Computed values

Formula; System; Theory; Remark; Lowest segregation energy relative to the same kind of site in bulk TiSi₂ (negative if bound) [eV]
substitutional Mg on Ti sites at the (131) twin boundary in C54 TiSi₂; 1.37 solute atoms per nm², with a the shortest axis and c the longest; DFT-r2SCAN; not checked against measurements; -0.50